Calculated properties

* GaSiTe (space group R-3m, no. 166): Boltzmann equation in the hybrid HSE06+D3 anisotropy factor κ_lat(max)/κ_lat(min) at room temperature from the BTE with the HSE06 hybrid functional 6.93, wave-like tunneling fraction of κ_L at room temperature from the Boltzmann transport equation with HSE06 0.33 %, mode-averaged phonon linewidth normalized by frequency at room temperature with the HSE06 hybrid functional 0.4 %, HSE06-BTE phonon thermal conductivity at room temperature, minimised over all directions 4.48 W m-1 K-1, average κ_L at room temperature (HSE06, BTE) 22.19 W m-1 K-1